Compound & Space group & System & Method & Remark & Result \\
\hline
amorphous oxide of Ga and Zn in the atomic ratio 5:1 & - & O atom (bonded to 2 Ga and 1 Zn at 1.80 to 2.10 Å), pristine, quenched model 7 & HSE06 on r2SCAN geometries & such values missed their lab check; a learned potential made the glass & ¹⁷O QCC (C_Q) 5.37 MHz \\
oxygen on the arsenic site near the Al$_2$O$_3$/In$_{0.5}$Ga$_{0.5}$As(001) interface (As-terminated In$_{0.5}$Ga$_{0.5}$As) & - & 9.4 Å into the In0.5Ga0.5As from interface 2, the lower As-terminated (001) face of In0.5Ga0.5As against Al2O3, at a site bonded to 2 Ga + 2 In & HSE06 hybrid DFT & one site in one model; one charge is only metastable; this method missed its lab check & defect transition level above the valence band of In$_{0.5}$Ga$_{0.5}$As for charge 0 → +1, without lattice relaxation after the transition 0.37 eV; ionic relaxation energy in charge state +1 after a vertical transition from charge state 0 0.50 eV; ΔQ = (Σ m$_i$ ΔR_i²)^½ between charge states +1 and 0 5.2 amu^½ Å \\
gas-phase dissociative ionization e⁻ + IrCp(CO)(thf) → IrCp(thf) + CO⁺ + 2 e⁻ & - & thf: tetrahydrofuran & r2SCAN-D4//ωB97X-D3(BJ) & not checked against measurements; a ground state's spin is unsure & thermochemical onset at 0 K 16.97 eV \\
reaction AlBr* → Al* + Br* on Al-terminated D023-ZrAl3(110) & - & - & r2SCAN+rVV10//rev-vdW-DF2 & the same calculation in rev-vdW-DF2 missed its lab check & forward barrier E$_a$,fwd, referenced to the adsorbed reactant 0.36 eV; transition-state energy relative to the gas-phase reactant -2.02 eV \\
amorphous 1:4:1 indium-gallium-zinc oxide & - & O atom (bonded to 1 In, 1 Ga and 1 Zn; 2.98 Å from the defect) at interstitial H (charge -1; as H on metal; nearest metals Ga at 1.5 Å, Ga at 2.6 Å, Ga at 2.6 Å, In at 2.9 Å and Zn at 3.2 Å) & HSE06 on r2SCAN geometries & such values missed their lab check; a learned potential made the glass; usually not the lowest form at this charge; includes a lasting rearrangement of the glass & ¹⁷O QCC (C_Q) 5.98 MHz \\
reactant-side complex in the gas-phase protolytic ligand exchange Ti(CH3)Cl3 + (CH3)2NNH2 → Ti(CH3N(CH3)NH)(CH3)Cl2 + HCl & - & spin singlet & PW6B95-D3(BJ)//ωB97X-D3(BJ) & not checked against measurements & relative enthalpy at 298 K (vs. separated reactants) -66.4 kJ mol⁻¹ \\
gas-phase dissociation Te(NEtMe)2 → Te(NEtMe) + NEtMe & - & - & B2GP-PLYP-D3(BJ)//ωB97X-D3(BJ) & not checked against measurements & bond dissociation energy (BDE) at 0 K 1.72 eV \\
metathesis reaction SiF$_3$CH$_3$ + Al(CH$_3$)$_3$ → SiF$_2$(CH$_3$)$_2$ + Al(CH$_3$)$_2$F in the gas phase & - & - & r2SCAN-D4//ωB97X-D3(BJ) & not checked against measurements & ΔH$_{rxn}$ at 298 K -49.0 kJ mol⁻¹ \\
HfSiO4 & I41/amd & Co on Hf's site, charge -2, spin 3/2, about Cs symmetry, nucleus: O with 1 Si at 1.61 Å, 1 Co at 2.15 Å and 1 Hf at 2.16 Å, 2.15 Å from the atom with the most spin, mean of 2 alike & DD-PBE0 on HSE06 geometries & - & Fermi contact hyperfine coupling a$_{iso}$ of ¹⁷O -12.6 MHz; ¹⁷O anisotropic HFCC A$_{aniso}$ (A∥ = A$_{iso}$ + 2A_aniso) -1.80 MHz; Voronoi spin population of the atom 0.024 electrons \\
clean GaSb (110) & - & reaction Ga(C2H5)3(g) → Ga(C2H5)2* + C2H5* (dissociative adsorption; Ga(C2H5)2 goes to the Sb atom and C2H5 to the Ga atom) at two bonded surface atoms (bare Ga and bare Sb), 1.58 nm² surface cell & HSE06-D3(BJ)//r2SCAN+rVV10 & r2SCAN+rVV10 missed its lab check on barriers & activation energy from the adsorbed state 0.34 eV; TS energy vs. separated reactants -1.06 eV; ΔE‡_rev 0.71 eV; E$_a$,overall (largest energy increase from any state to a later one) 0.34 eV \\
In$_{0.5}$Ga$_{0.5}$As(110) (clean surface) & - & Si atom (in Cl5Si2; bonded to 2 Cl and Si, and to As of the surface) of reacted Si2Cl6 (split into Cl5Si2 (on As) and Cl (on Ga)), areal coverage of 0.69 per square nanometer & r2SCAN on r2SCAN+rVV10 geometries & the alloy is an ordered stand-in; other products may be lower & Bader charge on Si in the ground state 1.85 e; atoms-in-molecules (AIM) charge on Si with the core vacancy present and its charge counted 0.69 e; adsorbate Bader electron gain in the core-hole state (overstates charge transfer) 0.86 \\
luzonite Ga$_{0.75}$Al$_{0.25}$As & - & Li dopant on a Ga site, ordered alloy & DD-RSH-CAM & may be too deep & (−/0) thermodynamic transition level above the valence band edge 0.21 eV; (−/0) thermodynamic transition level below the conduction band edge 1.68 eV; (2−/−) thermodynamic transition level above the valence band edge 0.56 eV; (2−/−) thermodynamic transition level below the conduction band edge 1.33 eV \\
H-covered Ru(10-10) surface & - & 14.4 at./nm² of H & r2SCAN+rVV10 on rescaled rev-vdW-DF2 geometries & the same calculation in rev-vdW-DF2 missed its lab check on pure metals & E$_{ads}$ per H atom (reference ½ H$_2$ gas, exothermic < 0) -0.61 eV \\
(101) surface of α-cristobalite SiO$_2$ with a single-silanol density of 4.9 nm⁻² & - & adsorbed product of the step O-VOCl2* + H2O → O-VCl2(OH)2* (earlier: VOCl3 binds at O-H and loses Cl as HCl), areal coverage of 0.61 per square nanometer & r2SCAN on r2SCAN+rVV10 geometries & the product may have lower forms & ΔE$_{vac}$ relative to the adsorbate-free surface 0.16 eV \\
Ga$_2$O$_3$ in the amorphous state & - & Ga atom (neighbours O at 1.91, 1.91, 1.96 and 2.01 Å; H at 1.57 Å; nearest metal Ga at 2.77 Å; 1.57 Å from the defect) at an O vacancy with one H 2.1 Å away (charge -1; as H on metal; the missing O was bonded to 3 Ga; the metals nearest to the vacant site are Ga at 1.4 Å, Ga at 1.6 Å, Ga at 2.2 Å, Ga at 3.2 Å and Ga at 3.6 Å) & LAK ΔSCF on r2SCAN geometries & not checked against measurements; a learned potential made the glass; metals trap two of the electrons; without the cell's charged background, about 0.2 eV higher per unit of positive charge & Ga 2p binding energy relative to the average for gallium in the defect-free film -0.38 eV \\
amorphous oxide of Ga and Zn in the atomic ratio 2:1 & - & O atom (bonded to 3 Ga; 3.35 Å from the defect) at an O vacancy (charge 0; the missing O was bonded to 2 Ga and 1 Zn; nearest metals Ga at 1.7 Å, Zn at 1.7 Å, Ga at 2.4 Å, Ga at 3.2 Å and Ga at 3.5 Å) & r2SCAN meta-GGA & such values missed their lab check; a learned potential made the glass & ¹⁷O QCC (C_Q) 4.40 MHz; electric field gradient asymmetry parameter 0.39 \\
cubic BAs & F-43m, cubic & Sb dopant on a B site, overall spin moment 1 μB when the defect charge is +1, 0 μB when it is 0 & r2SCAN meta-GGA & - & ΔQ in the one-dimensional configuration coordinate diagram (+1/0) 3.86 amu^½ Å; max. atomic displacement, +1/0 0.33 Å \\
reaction Al(acac)(CH$_3$)* → Al(acac)* + CH$_3$* on Rh(100) & - & acac: acetylacetonate & r2SCAN+rVV10//rev-vdW-DF2 & the same calculation in rev-vdW-DF2 missed its lab check & forward barrier E$_a$,fwd, referenced to the adsorbed reactant 0.70 eV \\
monoclinic HfO$_2$ & - & Tc dopant on a Hf site, charge +2, spin 1/2, about C1 symmetry, nucleus: O with 1 Tc at 1.98 Å and 2 Hf at 2.10 to 2.12 Å, 1.98 Å from the atom with the most spin & r2SCAN on HSE06 geometries & in a test radical the isotropic part was over 25% off the all-electron value & Fermi contact hyperfine coupling a$_{iso}$ of ¹⁷O -1.70 MHz; ¹⁷O anisotropic HFCC A$_{aniso}$ (A∥ = A$_{iso}$ + 2A_aniso) -4.47 MHz \\
hydrogen loss from adsorbed CH$_3$CH(CH$_3$)OH (CH$_3$CH(CH$_3$)OH* → CH$_3$CH(CH$_2$)OH* + H*) on the Ir(111) slab carrying 1.9 preadsorbed C5H4Me groups per nm² & - & surface cell area 1.61 nm² & r2SCAN+rVV10//rev-vdW-DF2 & the same calculation in rev-vdW-DF2 missed its lab check on clean surfaces' barriers & forward barrier E$_a$,fwd, referenced to the adsorbed reactant 0.63 eV \\
Sc substituting for Zr at the 180° domain wall on (010) in ferroelectric orthorhombic (Pca2_1) ZrO$_2$ & - & DW type: locally Pbca with tetragonal pattern inverted and no polar-layer offset, charge: -1, defect position in nonpolar parent cell: (0, 0, 0), DW area per defect: 54 Å² & r2SCAN+rVV10 & not checked against measurements; uncorrected for its images' field, which can attract the wall & defect binding energy at the domain wall, where positive values favor binding 0.017 eV; unsigned energy difference of the defect between the two domains 0.001 eV \\
In vacancy near the interface of pseudomorphic In$_{0.5}$Ga$_{0.5}$As on InP(001) & - & d = 6.7 Å from interface 1 into InP, NN: 4 P & HSE06 hybrid DFT & one site in one model; one charge is only metastable; the defect moves or rebonds away from this site; this method missed its lab check & +1/-3 CTL relative to the In$_{0.5}$Ga$_{0.5}$As VBM 0.61 eV; distance below the In$_{0.5}$Ga$_{0.5}$As CBM of the Fermi level at which charge states +1 and -3 have equal formation energy -0.10 eV; +1/-3 CTL relative to the InP VBM 1.07 eV; distance below the InP CBM of the Fermi level at which charge states +1 and -3 have equal formation energy 0.25 eV \\
a parallel bilayer of MgCl2 in AbC AbC stacking & - & sites lettered from the bottom, anions in capitals & rev-vdW-DF2 with spin-orbit coupling & not checked against measurements & E$_{VBM}$ − E$_{vac}$ (top-side vacuum, k at 0.21 of Γ→K) -8.297 eV; VBM weight on layer 1 from the bottom 50 %; VBM weight on layer 2 from the bottom 50 %; conduction band edge at Γ with respect to the vacuum level above the slab -2.562 eV; fraction of the CBM probability density in layer 1 from the bottom 50 %; fraction of the CBM probability density in layer 2 from the bottom 50 % \\
O dangling bond (backed by two Hf) near the interface of amorphous HfO$_2$ on monolayer MoS$_2$ & - & 1.4 Å into the amorphous HfO2 from interface 2, total charge 0, reaction: O-H + H′2 → O-H′ + HH′ & HSE06+D3(BJ) & one path at one site in one model; not checked against measurements & E$_{IS}$ − [E(neutral passivated site) + E(H$_2$, gas)] 0.09 eV; TS energy vs. isolated neutral passivated site + H$_2$(g) 1.40 eV; energy of the final state with respect to the neutral passivated site alone and a free H$_2$ molecule 0.06 eV \\